Calculated properties

r²SCAN+rVV10 predicts that Rb2KAlAs2 (space group Ibam, no. 72) has a mean Bader atomic volume of rubidium of 32.3 Å3, a mean Bader atomic volume of potassium of 21.9 Å3, a mean Bader atomic volume of aluminum of 8.5 Å3 and a mean Bader atomic volume of arsenic of 48.1 Å3. r2SCAN meta-GGA gives KGd2NbO6 (space group C2/m, no. 12) a mean Bader atomic volume of potassium of 17.1 Å3, a mean Bader atomic volume of gadolinium of 14.6 Å3, a mean Bader atomic volume of niobium of 10.3 Å3 and a mean Bader atomic volume of oxygen of 14.5 Å3. r2SCAN meta-GGA gives Ca4Pd4As3 (space group C2/c, no. 15) a mean Bader atomic volume of calcium of 13.6 Å3, a mean Bader atomic volume of palladium of 23.2 Å3 and a mean Bader atomic volume of arsenic of 24.8 Å3. r2SCAN meta-GGA predicts that MgRuB (space group Cmcm, no. 63) has a mean Bader atomic volume of magnesium of 5.8 Å3, a mean Bader atomic volume of ruthenium of 21.4 Å3 and a mean Bader atomic volume of boron of 11.6 Å3.